First-principles data

At the r²SCAN level, a neutral Fe vacancy in TiFe2Ga [Fm-3m] (32-atom cell) (remark: doubtful) shows a density of states within about 0.4 eV of the Fermi level of 0.870 states/eV per atom and a spin polarisation near the Fermi level of -42.57 %. At the WC level, Ga substituting for Sn in NbNi2Sn [Fm-3m] (1 in 8) (remark: doubtful) shows a density of states within about 0.4 eV of the Fermi level of 0.625 states/eV per atom. At the HSE06 level, a neutral Te-on-Ag antisite (5-fold site) in Ag3TeS3 [P21/m] (28-atom cell) shows a density of states within about 0.4 eV of the Fermi level of 0.266 states/eV per atom. According to HSE06, a neutral vacant N site (Va_N) in NNi2Si2Sr [I4/mmm] (calculated in a cell of 30 atoms) has a density of states within about 0.4 eV of the Fermi level of 0.335 states/eV per atom. According to PBEsol, a neutral Se-on-Te antisite defect (Se_Te) in Se3Sn3Te [P21/m] (calculated in a cell of 28 atoms) has a density of states within about 0.4 eV of the Fermi level of 0.381 states/eV per atom. At the HSE06 level, CoHf3Nb3Sb2 [P-62m] shows a density of states within about 0.4 eV of the Fermi level of 0.314 states/eV per atom. According to vdW-DF2, a neutral vacant Ni site (Va_Ni) (next to 4 Ni and 6 Si) in Ge2Ni7PdSi6 [Pm] (calculated in a cell of 32 atoms) has a density of states within about 0.4 eV of the Fermi level of 0.319 states/eV per atom. At the vdW-DF2 level, Ta2V2CN3 [P3m1] shows a density of states within about 0.4 eV of the Fermi level of 0.727 states/eV per atom. According to r2SCAN+rVV10, S8Ta2VW [P-6m2] (remark: doubtful) has a density of states within about 0.4 eV of the Fermi level of 0.329 states/eV per atom. At the PBEsol+U level, CCaNNi [P4/nmm] shows a density of states within about 0.4 eV of the Fermi level of 0.297 states/eV per atom. At the r2SCAN+SOC level, a Sb-for-Ir substitution (Sb_Ir) (site 1 of 2) in Ir2Si [Pnma] (1 of 16 replaced) shows a density of states within about 0.4 eV of the Fermi level of 0.450 states/eV per atom. According to r2SCAN+rVV10, a Mn-for-Cr substitution (Mn_Cr) in Al3Cr [I4/mmm] (1 of 8 replaced) has a density of states within about 0.4 eV of the Fermi level of 0.256 states/eV per atom, a net spin moment of the cell of 0.005 μB and a largest spin moment on one atom of 3.118 μB.